Calculated properties

According to DFT (r2SCAN), the (001) surface of HfTa5Mo6 (space group Immm) (6.8 Å film) has a density of states within about 0.2 eV of the Fermi level of 0.991 states/eV per atom.
According to hybrid DFT (HSE06), the (10-10) facet of hexagonal YbHg3 (space group P6_3/mmc) (11.2 Å thick) (remark: doubtful) has a density of states within about 0.2 eV of the Fermi level of 0.372 states/eV per atom.
At the DFT (PBEsol) level, a (100)-oriented film of YIn6 (about 10 Å thick, with tin in place of the outermost indium) shows a density of states within about 0.2 eV of the Fermi level of 0.521 states/eV per atom.
According to DFT (PBEsol), the (001) facet of eta-AuSn4 (space group Ccce) (6.5 Å thick) (remark: doubtful) has a density of states within about 0.2 eV of the Fermi level of 0.559 states/eV per atom.